Simulation summary

According to PBE, a neutral chlorine-site vacancy (V$_{Cl}$) in B1 lithium chloride (32-atom host supercell) has a total spin magnetic moment of the cell of 1 Bohr magnetons and a largest on-site spin moment of 0.018 Bohr magnetons.
At the r2SCAN+D4 level, sulfur substituting for chlorine (S$_{Cl}$) (site 3 of 3) in Cs$_5$RbCl$_6$ (P$\bar{3}$m1, no. 164) (substituted fraction x = 1/18) shows a total spin magnetic moment of the cell of 1 Bohr magnetons and a largest on-site spin moment of 0.839 Bohr magnetons.
At the PBEsol level, carbon substituting for nitrogen (C$_{N}$) (site 5 of 8) in GeSi$_2$N$_4$ (Pm, no. 6) (substituted fraction x = 1/16) shows a total spin magnetic moment of the cell of 1 Bohr magnetons and a largest on-site spin moment of 0.371 Bohr magnetons.
At the r²SCAN level, arsenic substituting for sulfur (As$_{S}$) in a sheet of copper tungsten sulfide (with 25% arsenic) shows a total spin magnetic moment of the cell of 1 Bohr magnetons and a largest on-site spin moment of 0.223 Bohr magnetons.
According to PBEsol, copper substituting for zinc (Cu$_{Zn}$) in ordered Mg$_{0.75}$Zn$_{0.25}$O (C2/m, no. 12) (substituted fraction x = 1/4) has a total spin magnetic moment of the cell of 1 Bohr magnetons and a largest on-site spin moment of 0.592 Bohr magnetons.
According to LDA+U, a neutral indium-site vacancy (V$_{In}$) in ordered CuIn$_{0.5}$Al$_{0.5}$O$_2$ (R$\bar{3}$m, no. 166) (32-atom host supercell) has a total spin magnetic moment of the cell of 3 Bohr magnetons and a largest on-site spin moment of 0.244 Bohr magnetons.
According to MS2, lead substituting for aluminum (Pb$_{Al}$) (site 2 of 2) in Al$_2$GaP$_3$ (P3m1, no. 156) (substituted fraction x = 1/8) (remark: doubtful: the moment doesn't fit the electron count, so bands are partly filled on this k-mesh) has a total spin magnetic moment of the cell of 0.556 Bohr magnetons and a largest on-site spin moment of 0.067 Bohr magnetons.
According to LDA, zirconium substituting for tantalum (Zr$_{Ta}$) in ditantalum pentoxide (Cmmm, no. 65) (with 25% zirconium) (remark: doubtful) has a total spin magnetic moment of the cell of 0.100 Bohr magnetons and a largest on-site spin moment of 0.024 Bohr magnetons.
According to LAK, palladium substituting for lithium (Pd$_{Li}$) (site 2 of 2) in ordered LiTa$_{0.5}$Nb$_{0.5}$O$_3$ (R3, no. 146) (substituted fraction x = 1/8) has a total spin magnetic moment of the cell of 1 Bohr magnetons and a largest on-site spin moment of 0.789 Bohr magnetons.
At the PBEsol level, In substituting for Cd in CsCdBr3 (P63/mmc) (1 in 6) shows a total spin magnetic moment of the cell of 0.998 Bohr magnetons and a largest on-site spin moment of 0.345 Bohr magnetons.
At the LDA level, a neutral tin-site vacancy (V$_{Sn}$) in zincblende tin monocarbide (F$\bar{4}$3m, no. 216) (32-atom host supercell) shows a total spin magnetic moment of the cell of 2 Bohr magnetons and a largest on-site spin moment of 0.216 Bohr magnetons.
At the r²SCAN level, a neutral manganese-site vacancy (V$_{Mn}$) in CdMnSe$_2$ (Cm, no. 8) (32-atom host supercell) (remark: doubtful: the moment doesn't fit the electron count, so bands are partly filled on this k-mesh) shows a total spin magnetic moment of the cell of 5.333 Bohr magnetons and a largest on-site spin moment of 4.298 Bohr magnetons.
According to r²SCAN, oxygen substituting for nitrogen (O$_{N}$) (site 3 of 8) in ordered Ge$_{0.5}$Si$_{2.5}$N$_4$ (Pm, no. 6) (substituted fraction x = 1/16) (remark: doubtful) has a total spin magnetic moment of the cell of 1 Bohr magnetons.
According to PBE, lead substituting for indium (Pb$_{In}$) in InGa$_2$N$_3$ (P6$_3$mc, no. 186) (substituted fraction x = 1/6) (remark: doubtful) has a total spin magnetic moment of the cell of 0.125 Bohr magnetons and a largest on-site spin moment of 0.029 Bohr magnetons.
According to r²SCAN, V substituting for Ti in RbKTiCl6 (F-43m) (1 in 4) has a total spin magnetic moment of the cell of 1 Bohr magnetons and a largest on-site spin moment of 1.063 Bohr magnetons.
According to r2SCAN+D3(BJ)-ATM, Se substituting for Cl in SrBiO2Cl (Cmcm) (16.7% Se) has a total spin magnetic moment of the cell of 1 Bohr magnetons and a largest on-site spin moment of 0.519 Bohr magnetons.
At the PBEsol level, Ga substituting for Mn in CsRbMnF6 (F-43m) (1 in 4) shows a total spin magnetic moment of the cell of 8.001 Bohr magnetons and a largest on-site spin moment of 2.431 Bohr magnetons.
At the r²SCAN level, a neutral K vacancy in KRbAgAlF6 (F-43m) (40-atom cell) shows a total spin magnetic moment of the cell of 1 Bohr magnetons and a largest on-site spin moment of 0.184 Bohr magnetons.
According to vdW-DF-cx, silver substituting for ruthenium (Ag$_{Ru}$) in marcasite-type ruthenium diantimonide (substituted fraction x = 1/8) (remark: doubtful) has a total spin magnetic moment of the cell of 0.001 Bohr magnetons and a largest on-site spin moment of 0.000 Bohr magnetons.
According to optB86b-vdW, a neutral As vacancy (site 1 of 2) in Al6PAs2Sb3 (Pm) (48-atom cell) (remark: doubtful) has a total spin magnetic moment of the cell of 0.246 Bohr magnetons and a largest on-site spin moment of 0.014 Bohr magnetons.
At the TPSS level, sulfur substituting for phosphorus (S$_{P}$) in CdPSe$_3$ (R$\bar{3}$, no. 148) (with 25% sulfur) (remark: doubtful: the moment doesn't fit the electron count, so bands are partly filled on this k-mesh) shows a total spin magnetic moment of the cell of 0.876 Bohr magnetons and a largest on-site spin moment of 0.157 Bohr magnetons.
According to PBEsol, a neutral scandium-site vacancy (V$_{Sc}$) (site 1 of 2) in YSc$_2$N$_3$ (C2/m, no. 12) (24-atom host supercell) (remark: doubtful: the moment doesn't fit the electron count, so bands are partly filled on this k-mesh) has a total spin magnetic moment of the cell of 1.539 Bohr magnetons and a largest on-site spin moment of 0.237 Bohr magnetons.
According to PBEsol, a neutral indium-site vacancy (V$_{In}$) in ordered In$_{0.5}$Ga$_{0.5}$AlO$_3$ (R3, no. 146) (40-atom host supercell) has a total spin magnetic moment of the cell of 2.999 Bohr magnetons and a largest on-site spin moment of 0.390 Bohr magnetons.
According to PBEsol, a neutral Li interstitial in LiBr (P63/mmc) (48-atom cell) (remark: doubtful) has a total spin magnetic moment of the cell of 0.189 Bohr magnetons and a largest on-site spin moment of 0.002 Bohr magnetons.
According to PBEsol, a neutral hafnium-site vacancy (V$_{Hf}$) in a sheet of ordered Hf$_{0.5}$Zr$_{0.5}$Se$_2$ (24-atom host supercell) (remark: doubtful) has a total spin magnetic moment of the cell of 0.461 Bohr magnetons and a largest on-site spin moment of 0.038 Bohr magnetons.
According to LDA, a neutral antimony interstitial (Sb$_{i}$) in ordered AlAs$_{0.75}$Sb$_{0.25}$ (Pmm2, no. 25) (32-atom host supercell) has a total spin magnetic moment of the cell of 0.910 Bohr magnetons and a largest on-site spin moment of 0.148 Bohr magnetons.
At the PBE level, a neutral Sb vacancy in AlSb (F-43m) (32-atom cell) (remark: doubtful) shows a total spin magnetic moment of the cell of 0.330 Bohr magnetons and a largest on-site spin moment of 0.051 Bohr magnetons.
According to PBE, tin substituting for aluminum (Sn$_{Al}$) in chalcopyrite silver aluminum ditelluride (with 10% tin) (remark: doubtful: the moment doesn't fit the electron count, so bands are partly filled on this k-mesh) has a total spin magnetic moment of the cell of 0.749 Bohr magnetons and a largest on-site spin moment of 0.099 Bohr magnetons.
At the PBE level, arsenic substituting for silicon (As$_{Si}$) in ε-iron monosilicide (substituted fraction x = 1/16) shows a total spin magnetic moment of the cell of 1 Bohr magnetons and a largest on-site spin moment of 0.123 Bohr magnetons.
At the PBE+D3(BJ) level, nitrogen substituting for oxygen (N$_{O}$) (site 1 of 3) in selenious anhydride (Pmc2$_1$, no. 26) (substituted fraction x = 1/16) shows a total spin magnetic moment of the cell of 1 Bohr magnetons and a largest on-site spin moment of 0.522 Bohr magnetons.
According to PBEsol, F substituting for O in HAlO2 (Pa-3) (1 in 16) has a total spin magnetic moment of the cell of 0.969 Bohr magnetons and a largest on-site spin moment of 0.118 Bohr magnetons.
At the rev-vdW-DF2 level, a neutral tellurium-site vacancy (V$_{Te}$) (site 4 of 4) in ordered W$_{0.25}$Mo$_{0.75}$Te$_2$ (P$\bar{6}$m2, no. 187) (36-atom host supercell) shows a total spin magnetic moment of the cell of 1.978 Bohr magnetons and a largest on-site spin moment of 0.579 Bohr magnetons.